Calculations on a neutral Cu interstitial in TaWSe3Te (Imm2) (24-atom cell) with r²SCAN+rVV10 yield a density of states within about 0.4 eV of the Fermi level of 0.258 states/eV per atom.
Calculations on a (010) slab of CoZrHfSi2 (C2/m) (5.8 Å film) with r²SCAN+rVV10 yield a theoretical band gap of 0.00 eV.
With HISS, we obtain for the (100) surface of MgHg2Zn2Se5 (I-4m2) (4.2 Å film) (remark: doubtful: it includes the strain energy of another functional's geometry) a surface energy of 0.26 J/m².
Calculations on the (100) surface of SrRuNiSi2 (I-4m2) (6.0 Å film) with MACE-MPA-0 (machine-learned potential) yield a surface energy of 1.34 J/m².
With SG4, we obtain for Pd2Sc2Ge (C2/c) (remark: doubtful: it includes the strain energy of another functional's geometry) a formation energy of -0.91 eV per atom.
With HSE, we obtain for S_O in MoK3O3F3 (R3) (1 in 12) a lattice constant a of 6.255 Å, a lattice constant c of 15.73 Å, a mean distance from the doped site to its nearest neighbour of 2.234 Å and a change in volume per atom of 2.816 %.
With vdW-DF-cx, we obtain for Ti_Bi in Bi2Si3O9 (P63/m) (1 in 4) a net spin moment of the cell of 1 μB and a largest spin moment on one atom of 0.887 μB.
With HSE, we obtain for Ag_Ni in Pb3NiY5 (P63/mcm) (1 in 4) a substitution energy of 0.34 eV.